Calculated properties

Within DFT-PBEsol, a PtNi2Si6(11-20) slab (P-3m1, trigonal) (5.9 Å film) (remark: doubtful: it includes the strain energy of another functional's geometry) is found to have a surface energy σ of 1.48 J m⁻².
The (001) surface of ZrNb2CN2 (I4/mmm) (6.7 Å film) was studied in MACE-MPA-0 (machine-learned potential), where its surface energy σ equals 0.87 J m⁻².
Within DFT-PBE, a CrB-type nickel monoboride(100) slab (7.2 Å film) (remark: doubtful: it includes the strain energy of another functional's geometry) is found to have a surface energy σ of 2.20 J m⁻².
Within MACE-MPA-0 (machine-learned potential), a Hf2CN(010) slab (Pmmn, orthorhombic) (9.2 Å film) is found to have a surface energy σ of 1.79 J m⁻².
The (10-10) surface of ZrN (P63/mmc) (11.0 Å film) was studied in DFT (LDA) (remark: doubtful: it includes the strain energy of another functional's geometry), where its surface energy σ equals 2.61 J m⁻².
Within PET-OMAD-S (machine-learned potential), a (11-20)-oriented surface of titanium aluminide (TiAl) (P-6m2, hexagonal) (5.8 Å film) is found to have a surface energy σ of 1.65 J m⁻².
Within PBE+D4, a GaBNP(11-20) slab (R3m, rhombohedral) (4.8 Å film) (remark: doubtful: it includes the strain energy of another functional's geometry) is found to have a surface energy σ of 1.71 J m⁻².
a PtNiSi2(100) slab (Pmn2_1, orthorhombic) (3.5 Å film) was studied in DFT (LDA) (remark: doubtful: it includes the strain energy of another functional's geometry), where its surface energy σ equals 1.92 J m⁻².
The (010) surface of SnSiO4 (Cmmm) (9.7 Å film) was studied in MACE-MPA-0 (machine-learned potential), where its surface energy σ equals 1.19 J m⁻².
a Cu3Zn(110) slab (Pmmm, orthorhombic) (6.3 Å film) was studied in MACE-MPA-0 (machine-learned potential), where its surface energy σ equals 1.04 J m⁻².
The (11-20) surface of HfNbC2 (R-3m) (4.8 Å film) was studied in DFT-PBE, where its surface energy σ equals 3.43 J m⁻².
a θ-alumina(100) slab (17.2 Å film) was studied in MACE-MPA-0 (machine-learned potential), where its surface energy σ equals 0.63 J m⁻². Experiment gives Al2O3 (phase not stated) a mean surface energy of 0.905 J/m² (polycrystal).
Within PET-OMat-S (machine-learned potential), an InGa2P2As(100) slab (Imm2, orthorhombic) (8.1 Å film) is found to have a surface energy σ of 0.57 J m⁻².
The (100) surface of IrSbTe (Pca21) (6.4 Å film) was studied in DFT-r2SCAN (remark: doubtful: it includes the strain energy of another functional's geometry), where its surface energy σ equals 1.00 J m⁻².
Within PET-OMat-S (machine-learned potential), the (010) surface of CrTaO4 (Cmmm) (9.8 Å film) is found to have a surface energy σ of 0.62 J m⁻².
Within DFT-PBEsol, an ordered Ge0.5Si0.5O2(010) slab (P2_1/c, monoclinic) (8.7 Å film) is found to have a surface energy σ of 1.18 J m⁻².
a Ti5MoN6(100) slab (C2/m, monoclinic) (4.5 Å film) was studied in BLYP (remark: doubtful: it includes the strain energy of another functional's geometry), where its surface energy σ equals 2.37 J m⁻².
Within MACE-MPA-0+D3(BJ) (machine-learned potential), a (001)-oriented surface of yttrium tantalate (YTaO4) (P2_1/c, monoclinic) (3.8 Å film) is found to have a surface energy σ of 1.12 J m⁻².
a Ga4AlPAs4(010) slab (Cm, monoclinic) (7.9 Å film) was studied in DFT-r2SCAN (remark: doubtful: it includes the strain energy of another functional's geometry), where its surface energy σ equals 0.77 J m⁻².
Within PET-MAD-S 1.6 (machine-learned potential), a TiSiC2(11-20) slab (P3m1, trigonal) (4.9 Å film) is found to have a surface energy σ of 2.23 J m⁻².
Within DFT-PBE, a TiNbSi4(110) slab (F222, orthorhombic) (8.4 Å film) is found to have a surface energy σ of 2.35 J m⁻².
Within DFT-r2SCAN, the (11-20) surface of layered LiTiO2 (R-3m) (4.3 Å film) is found to have a surface energy σ of 1.71 J m⁻².
a 2H-copper indium oxide(11-20) slab (8.3 Å film) was studied in PBE+D4 (remark: doubtful: it includes the strain energy of another functional's geometry), where its surface energy σ equals 1.13 J m⁻².
Within PET-OMAD-S (machine-learned potential), a HfNbCN(11-20) slab (R3m, rhombohedral) (4.8 Å film) is found to have a surface energy σ of 3.16 J m⁻².
Within DFT (LDA), an AuCuSn2(11-20) slab (P312, trigonal) (7.3 Å film) (remark: doubtful: it includes the strain energy of another functional's geometry) is found to have a surface energy σ of 0.89 J m⁻².
a V2NbTa2C5(001) slab (Immm, orthorhombic) (15.3 Å film) was studied in revPBE (remark: doubtful: it includes the strain energy of another functional's geometry), where its surface energy σ equals 3.35 J m⁻².
A (110)-oriented surface of boron nitride (BN) (F-43m, cubic) (15.3 Å film) was studied in r2SCAN+rVV10 (remark: doubtful: it includes the strain energy of another functional's geometry), where its surface energy σ equals 3.31 J m⁻².
Within DFT-r2SCAN, a (110)-oriented surface of niobium phosphide (NbP) (I4_1md, tetragonal) (4.7 Å film) is found to have a surface energy σ of 2.08 J m⁻².
an ordered AlP0.6Sb0.4(100) slab (I-4m2, tetragonal) (8.1 Å film) was studied in DFT-PBE (remark: doubtful: it includes the strain energy of another functional's geometry), where its surface energy σ equals 0.67 J m⁻².
Within DFT (LDA), a chalcopyrite magnesium silicon phosphide(110) slab (I-42d, tetragonal) (8.1 Å film) (remark: doubtful: it includes the strain energy of another functional's geometry) is found to have a surface energy σ of 0.99 J m⁻².
Within DFT-PBE, a (111)-oriented surface of lithium oxide (Li2O) (Fm-3m, cubic) (13.2 Å film) (remark: doubtful: it includes the strain energy of another functional's geometry) is found to have a surface energy σ of 0.52 J m⁻².
a NiRu(110) slab (P4/mmm, tetragonal) (5.4 Å film) was studied in DFT-r2SCAN, where its surface energy σ equals 2.81 J m⁻².